DFT results

Calculations on Fe2(CH4N2S)2(NO)4(S2O3) (P-1) with r2SCAN+rVV10 yield a calculated band gap E<sub>g</sub> of 1.88 eV. With DFT-HSE06, we obtain for triclinic Zr<sub>7</sub>CuO<sub>16</sub> (P1, triclinic) a calculated band gap E<sub>g</sub> of 2.09 eV. Calculations on tetragonal Al<sub>8</sub>Zn<sub>16</sub>Ag<sub>7</sub>LiO<sub>32</sub> (I-42m, tetragonal) with r2SCANh yield a calculated band gap E<sub>g</sub> of 1.75 eV. With an optimally tuned hybrid with spin-orbit coupling, we obtain for orthorhombic PbAg<sub>2</sub>GeS<sub>4</sub> (Ama2, orthorhombic) a calculated band gap E<sub>g</sub> of 2.24 eV. Measurements on it find a band gap of 1.68 eV (orthorhombic). With GW (G0W0 from r2SCAN), we obtain for RbBaPS4 (Pnma) (start: r²SCAN) a calculated band gap E<sub>g</sub> of 4.60 eV. With GW (G0W0 from r2SCAN), we obtain for Mg15N24PbTa8 (P1, triclinic) (start: r²SCAN) a calculated band gap E<sub>g</sub> of 3.18 eV. With DFT-HSE06, we obtain for Mg16Hf7TaO32 (C2/m) a calculated band gap E<sub>g</sub> of 1.73 eV. With DFT-HSE06, we obtain for tetragonal NaB<sub>3</sub> (P4/mbm, tetragonal) a calculated band gap E<sub>g</sub> of 1.62 eV.